Calculated properties

r2SCAN+rVV10 gives triclinic Na5(CN2)2(N3) (P-1) a theoretical band gap Eg of 3.33 eV.
DFT (r2SCAN) predicts that triclinic K2Na3(CN2)2(N3) (P1) has an average volume per atom of 15.1 Å³/atom.